Within r²SCAN, NbGeAs (P4/nmm) is found to have a total magnetic moment per atom of 0.00 μ_B/atom.